Computed values

[BEEF-vdW] Sc4GaC2Bi (P-6m2), (11-20) surface, 8.4 Å film (remark: doubtful: it includes the strain energy of another functional's geometry): surface energy = 1.31 J/m²
[DFT (LDA)] antifluorite Mg2C, (111) surface plane, t_film = 9.4 Å: surface energy = 0.94 J/m²
[r²SCAN+SOC] SrMg2PtGa (#107), (100) surface plane, t_film = 4.4 Å (remark: doubtful: it includes the strain energy of another functional's geometry): surface energy = 0.85 J/m²
[DFT-HSE06] Sc5Pt4Zn (P4/mmm), (101) surface, 13.0 Å film (remark: doubtful: it includes the strain energy of another functional's geometry): surface energy = 1.84 J/m²